PBEsol on HSE06 geometries predicts that the Si-Ca pair (Si(Al)–Ca(Al)) in w-AlN (charge +1, spin 1/2, about C1 symmetry, nucleus: Al with 4 N at 1.86 to 1.90 Å, 1.9 Å from the atom with the most spin, the lower in isotropic coupling's size of 2 such) has a ²⁷Al C_Q of 5.12 MHz and a spin-up minus spin-down electron count in the atom's Voronoi cell of -0.001 electrons.

DFT-HSE06 gives Hf on Al's site next to Y on Al's site in alpha-Al2O3 (R-3c) (charge 0, spin 1/2, about C3 symmetry, nucleus: Al with 6 O at 1.84 to 2.01 Å, 3.53 Å from the atom with the most spin, mean of 3 alike) a ²⁷Al C_Q of -3.96 MHz, a η of 0.66 and a spin-up minus spin-down electron count in the atom's Voronoi cell of 0.001 electrons.